{"formula": "Ni6Ge2P", "sg": "P-62m, no. 189", "xc": "r²SCAN", "real part of the dielectric function at 633 nm": -4.5, "Im(ε) at 633 nm": 25}
{"formula": "Zr9W4Ni", "sg": "P63/mmc, no. 194", "xc": "r²SCAN", "real part of the dielectric function at 633 nm": -3.2, "Im(ε) at 633 nm": 24}
{"formula": "La2Ir3CuGa4", "sg": "P-4m2", "xc": "r²SCAN", "real part of the dielectric function at 633 nm": -0.16, "Im(ε) at 633 nm": 17}
{"formula": "ScHf2Co3", "sg": "P4/mmm, no. 123", "xc": "r²SCAN", "real part of the dielectric function at 633 nm": 9.6, "Im(ε) at 633 nm": 13}
{"formula": "Sr5AuZn4", "sg": "P4/mmm", "xc": "r²SCAN", "real part of the dielectric function at 633 nm": -5.3, "Im(ε) at 633 nm": 9.4}
{"formula": "La2Pd3GaSn4", "sg": "P-4m2, no. 115", "xc": "r²SCAN", "real part of the dielectric function at 633 nm": -3.2, "Im(ε) at 633 nm": 20}
{"formula": "Sr2ZnGa4Ge3", "sg": "P-4m2", "xc": "r²SCAN", "real part of the dielectric function at 633 nm": -0.03, "Im(ε) at 633 nm": 27}
{"formula": "Y2Ni5Cu5", "sg": "Pmmm", "xc": "r²SCAN", "real part of the dielectric function at 633 nm": -10, "Im(ε) at 633 nm": 19}